Calculated properties

[rev-vdW-DF2] GeNb2 (I4/mcm, No. 140): DOS within ~0.4 eV of E_F = 0.728 states/eV per atom
[r²SCAN+SOC] CaSi2Zn2 (I4/mmm, No. 139), As(Si) defect, 1 in 10: DOS within ~0.4 eV of E_F = 0.250 states/eV per atom
[optPBE-vdW] AsHf2 (P31m, No. 157), Pb(As) defect (site 1 of 2), 1 in 9: DOS within ~0.4 eV of E_F = 0.662 states/eV per atom
[r²SCAN+D3(BJ)] CN5Nb5W (Cm, No. 8), Vac(N)^0 defect (site 2 of 5), 36-atom cell: DOS within ~0.4 eV of E_F = 0.238 states/eV per atom
[r²SCAN+SOC] C5GeSi5Sn (Pm, No. 6), P(Sn) defect, 1 in 4: DOS within ~0.4 eV of E_F = 0.094 states/eV per atom
[HSE06] Sc10Sn3Sb3 (P31m), In substituting for Sb, 1 in 9: DOS within ~0.4 eV of E_F = 0.534 states/eV per atom
[r2SCAN] SnTi3 (Pm-3m, No. 221), Zn(Sn) defect, 12.5% Zn: DOS within ~0.4 eV of E_F = 1.321 states/eV per atom
[PBEsol] BaCaIr2N2 (P-4m2), neutral N interstitial, 24-atom cell (remark: doubtful): DOS within ~0.4 eV of E_F = 0.329 states/eV per atom